HgMg₂SeTe₂(100) slab [Imm2], 4.5 Å thick film; PBE (remark: doubtful: it includes the strain energy of another functional's geometry); surface energy σ 0.20 J m-2
MnP-type MoAs [Pnma], (001) surface, 9.6 Å film; PBE (remark: doubtful: it includes the strain energy of another functional's geometry); surface energy σ 1.80 J m-2